cubic CsPbBr3 (space group Pm-3m) | GLLB-SC | mean electron mass: 0.25 m_e
Ga2AlAs3 (space group Imm2), under +0.75% of biaxial strain in the (001) plane | PBEsol (remark: doubtful) | lattice constant c: 5.615 Å
wurtzite ZnO (space group P63mc), (10-10) surface, 8.4 Å film | PBEsol+D3(BJ) | surface energy: 1.6 J/m2
fluorite-type ScH2 (space group Fm-3m), (110) surface, 6.7 Å film | LDA (remark: doubtful: it includes the strain energy of another functional's geometry) | surface energy: 1.5 J/m2
ordered Zr₀.₅Ti₀.₅Si₂ (space group Amm2, orthorhombic), neutral Ti monovacancy, calculated in a cell of 30 atoms | PBE | mean outward shift of the defect site's first shell of neighbours: -0.093 Å | largest shift of a host atom: 0.157 Å
alpha-Si3N4 (space group P31c), neutral N vacancy (site 2 of 4), 28-atom cell, Si-rich | MACE-MPA-0+D3(BJ) (machine-learned potential) | defect formation energy: 2.7 eV
Li₂HfO₃ (space group C2/c, monoclinic), (010) facet, 4.5 Å slab | HSE06@PBE | calculated band gap: 3.6 eV
PdAu, thin film exposing the (11-20) face, t_film ≈ 7 Å, surface ∥ parent {110}_cubic, outermost Pd → Ag | PBEsol | calculated band gap: 0.0 eV
W2Mo2S5Te3 (space group Cm) | PBE+D3(BJ) | energy of formation: -0.6 eV/atom
InGa₂Al₃Sb₆ (space group P31m, trigonal) | PBE | lattice constant a: 7.681 Å | lattice constant c: 7.296 Å | density: 4.748 g/cm³ | mean distance to the nearest neighbour: 2.705 Å | shortest distance between two atoms: 2.675 Å
zinc-blende Sn₀.₅Ge₀.₅, (110) facet, 8.8 Å thick hydrogen-passivated film | PBE | distance between the film's outermost nuclei other than H: 6.484 Å | shortest distance between two atoms other than H: 2.661 Å
Ge₃STe₂ (space group Cm, monoclinic), (010) facet, 6.1 Å slab | HSE06 | calculated smallest direct gap: 1.012 eV
Al₄PAs₂Sb (space group Cm, monoclinic), (010) facet, 6.1 Å slab | optB88-vdW | electron affinity: 4.8 eV
ordered SnS₁.₇₅Se₀.₂₅ (space group Cm, monoclinic), isolated sheet, 2-layer-thick film | PBE+D3 | calculated smallest direct gap: 1.100 eV
TiAl₄ (space group C2/m, monoclinic), (100) facet, 3.6 Å slab | PBE | surface energy: 1.4 J/m2
Mg₃Bi (space group Pm-3m, cubic), (111) facet, 7.9 Å slab | PBEsol (remark: doubtful) | density of states within about 0.2 eV of the Fermi level: 0.469 states/eV per atom